Simulation summary

Formula & Symmetry & System & Theory & Result \\
\hline
monoclinic Mn₅(HAsO₄)₂(AsO₄)₂·4H₂O & C2/c, No. 15 & (111̄) surface plane & r²SCAN+U & surface energy σ 0.49 J/m2 \\
hexagonal Si₂N₃H & P6₃/m, No. 176 & - & DD-RSH-CAM & calculated bandgap energy 5.38 eV \\
triclinic Ga₁₄B₁₁ & P1, No. 1 & - & the learned potential PET-MAD, at its own relaxed structure and not DFT's & volume after relaxation with a machine learning potential 14.15 Å3/atom; formation energy ΔE_f with structures relaxed and evaluated by a machine-learned interatomic potential 0.196 eV/atom; ΔE_MLIP vs. competing phases (all phases MLIP-relaxed) 196 meV/atom \\
rhombohedral Al₃CrO₆ & R3̄, No. 148 & - & HSE06 & calculated bandgap energy 5.67 eV \\
cubic Zn₆TcO₈ & Fm3̄m, No. 225 & - & r²SCAN & net spin moment 0.00 Bohr magnetons per atom \\
monoclinic Lu₃MgZrN₅ & Cm, No. 8 & - & r²SCAN & shear modulus of elasticity 144 GPa; Young's modulus (Y) 345 GPa \\
cubic Ru₂VSb & Fm3̄m, No. 225 & - & r²SCAN & largest atom-resolved magnetic moment 1.89 μB; μ_0M_s 0.00 T; energy change from FM to the most stable non-FM ordering -36 meV per magnetic atom \\
orthorhombic Li₂AgAs & Cmcm, No. 63 & - & r²SCAN+rVV10 & D_calc 4.68 g cm⁻³; atomisation energy per atom 2.87 eV/atom \\
monoclinic SnSiSe₃ & Cc, No. 9 & (110) surface plane & r²SCAN+rVV10 & surface energy σ 0.20 J/m2 \\
Ti2TcO6 & P-421m & - & r²SCAN+U & largest atom-resolved magnetic moment 1.59 μB; μ_0M_s 0.00 T; energy change from FM to the most stable non-FM ordering -102 meV per magnetic atom \\
monoclinic Au₃SbSe₄ & P2₁/m, No. 11 & - & r²SCAN+rVV10 & net spin moment 0.00 Bohr magnetons per atom \\
NbCo2As3 & C2/m & - & r²SCAN+rVV10 & cell volume per atom 15.0 Å3/atom \\
orthorhombic ScAl₂N₃ & Cmc2₁, No. 36 & - & HSE06 & calculated minimum direct band gap 4.19 eV; D_calc 3.40 g cm⁻³; signed distance to the hull of all other phases (positive above) 119 meV/atom \\
tetragonal LaIrCl & P4/nmm, No. 129 & - & r²SCAN+rVV10 & formation energy from the elements -1.54 eV/atom \\
monoclinic NaGaH₄ & P2₁/c, No. 14 & - & r²SCANh & total mass fraction releasable as H₂ 4.17 % \\
monoclinic ordered Ba₀.₅Ca₀.₅S & C2/m, No. 12 & - & r²SCAN & calculated minimum direct band gap 2.82 eV \\